First-principles data

Compound & Space group & System & Theory & Result & lab value \\
\hline
orthorhombic MnCoSr2O5 & Ima2 & - & PBE+U & lattice parameter along the a axis 16.07 Å; unit cell dimension b 5.610 Å; unit-cell edge length c 5.492 Å & - \\
hexagonal ScInO3 & P63/mmc & +1.5% biaxial strain in the (0001) plane & PBEsol & lattice parameter along the a axis 3.474 Å; unit-cell edge length c 12.36 Å; density 5.341 g cm⁻³; average nearest-neighbor distance 2.088 Å; shortest bond length from Sc to its first coordination sphere 2.006 Å; distance from scandium to the furthest atom in its first coordination sphere 2.096 Å & - \\
Ga4NAs3 & Cmmm & at 8 GPa & PBE & lattice parameter along the a axis 7.413 Å; unit cell dimension b 10.01 Å; unit-cell edge length c 3.420 Å; density 6.773 g cm⁻³; average nearest-neighbor distance 2.400 Å; shortest bond length from Ga to its first coordination sphere 2.269 Å & - \\
Sn4SSe2Te & Pmm2 & +1% biaxial strain in the (001) plane & PBEsol & lattice parameter along the a axis 4.251 Å; unit cell dimension b 6.069 Å; unit-cell edge length c 8.426 Å; density 6.054 g cm⁻³; average nearest-neighbor distance 2.898 Å; shortest bond length from Sn to its first coordination sphere 2.799 Å & - \\
tetragonal GaIn3Se4 & I422 & - & PBEsol & lattice parameter along the a axis 7.788 Å; unit-cell edge length c 6.692 Å; density 5.974 g cm⁻³; average nearest-neighbor distance 2.791 Å; shortest bond length from Se to its first coordination sphere 2.619 Å; distance from selenium to the furthest atom in its first coordination sphere 2.619 Å & - \\
tetragonal Sr2SbF & P4/mmm & - & PBEsol & lattice parameter along the a axis 5.128 Å; unit-cell edge length c 4.363 Å; density 4.575 g cm⁻³; average nearest-neighbor distance 2.764 Å & - \\
tetragonal VHfO4 & P4/mmm & at 12 GPa & PBEsol & lattice parameter along the a axis 3.406 Å; unit-cell edge length c 4.790 Å; density 8.768 g cm⁻³; average nearest-neighbor distance 2.060 Å; shortest bond length from O to its first coordination sphere 2.049 Å; distance from oxygen to the furthest atom in its first coordination sphere 2.510 Å & - \\
rhombohedral AlInPAs & R3m & - & PBEsol & lattice parameter along the a axis 4.075 Å; unit-cell edge length c 20.10 Å; density 4.270 g cm⁻³; average nearest-neighbor distance 2.472 Å; shortest bond length from As to its first coordination sphere 2.445 Å; distance from arsenic to the furthest atom in its first coordination sphere 2.567 Å & - \\
α-gallium phosphate & - & - & PBE & lattice parameter along the a axis 5.010 Å; unit-cell edge length c 11.26 Å; density 3.354 g cm⁻³; average nearest-neighbor distance 1.596 Å; shortest bond length from O to its first coordination sphere 1.547 Å; distance from oxygen to the furthest atom in its first coordination sphere 1.547 Å & a = 4.903, c = 11.051 Å (291 K, powder X-ray diffraction), density = 3.54 g/cm³ (trigonal (quartz form), X-ray density) \\
orthorhombic Ba2Mn2Sb3Bi & Immm & -3% biaxial strain in the (001) plane & PBE & lattice parameter along the a axis 4.354 Å; unit cell dimension b 4.424 Å; unit-cell edge length c 25.12 Å; density 6.580 g cm⁻³; average nearest-neighbor distance 3.032 Å; shortest bond length from Sb to its first coordination sphere 2.720 Å & - \\
tetragonal V2H (divanadium hydride) & I41/amd & -1% biaxial strain in the (001) plane & r2SCAN & lattice parameter along the a axis 5.795 Å; unit-cell edge length c 6.712 Å; density 6.064 g cm⁻³; average nearest-neighbor distance 1.800 Å; shortest bond length from V to its first coordination sphere 1.800 Å; distance from vanadium to the furthest atom in its first coordination sphere 1.800 Å & unstrained V2H (β1, tetragonal, I41/amd): a = 6.001, c = 6.619 Å \\
LaLuO3 & P3m1 & +1% biaxial strain in the (0001) plane & PBEsol & lattice parameter along the a axis 3.784 Å; unit-cell edge length c 17.40 Å; density 8.355 g cm⁻³; average nearest-neighbor distance 2.303 Å; shortest bond length from Lu to its first coordination sphere 2.143 Å; distance from lutetium to the furthest atom in its first coordination sphere 2.248 Å & - \\